Simulation summary

Crystal  Space group  Method  Average nearest-neighbor distance at the 2-coordinate Rb site [Å]
RbNaZn₃O₄  #8  r2SCAN  2.842